The (10-10) face of hexagonal CdTe (P6₃mc) (slab thickness = 3.9 Å) was studied in PET-OMat-S (machine-learned potential), where its γ_surf equals 0.16 J m⁻².
Within PBE, the (001) face of MoSi2-type Au₂Al (slab thickness = 13.1 Å) (remark: doubtful: it includes the strain energy of another functional's geometry) is found to have a γ_surf of 1.06 J m⁻².
The (100) face of tetragonal LaRhSi₃ (I4mm) (slab thickness = 12.7 Å) was studied in PBEsol, where its γ_surf equals 1.35 J m⁻².
Within PBEsol+D3(BJ), the (111) surface of L12 AuAg3 (Pm-3m) (9.4 Å film) (remark: doubtful: it includes the strain energy of another functional's geometry) is found to have a γ_surf of 1.75 J m⁻².
Within r²SCAN, the (101) surface of Pt2Si (I4/mmm) (9.8 Å film) (remark: doubtful: it includes the strain energy of another functional's geometry) is found to have a γ_surf of 1.39 J m⁻².
The (001) face of rock salt ScBi (Fm-3m) (slab thickness = 11.9 Å) was studied in LDA (remark: doubtful: it includes the strain energy of another functional's geometry), where its γ_surf equals 0.66 J m⁻².
The (110) face of cubic Co₂FeAl (Fm-3m) (slab thickness = 6.0 Å) was studied in PBEsol, where its γ_surf equals 2.61 J m⁻².
The (001) face of monoclinic FeNi₂ (P2/m) (slab thickness = 18.1 Å) was studied in optB88-vdW (remark: doubtful: it includes the strain energy of another functional's geometry), where its γ_surf equals 2.59 J m⁻².
Within WC, the (11-20) face of trigonal TiSiC₂ (P3m1) (slab thickness = 6.4 Å) (remark: doubtful: it includes the strain energy of another functional's geometry) is found to have a γ_surf of 2.22 J m⁻².
Within PBEsol, the (111) surface of W (Im-3m) (7.3 Å film) is found to have a γ_surf of 4.09 J m⁻². As measured, W (Im-3m) has a mean surface energy of 2.9 J/m².
Within LDA, the (11-20) face of trigonal TiCrSe₂ (P-3m1) (slab thickness = 5.4 Å) (remark: doubtful: it includes the strain energy of another functional's geometry) is found to have a γ_surf of 1.08 J m⁻².
Within LDA, the (10-10) face of NiAs-type CrSb (P6₃/mmc) (slab thickness = 6.7 Å) is found to have a γ_surf of 1.41 J m⁻².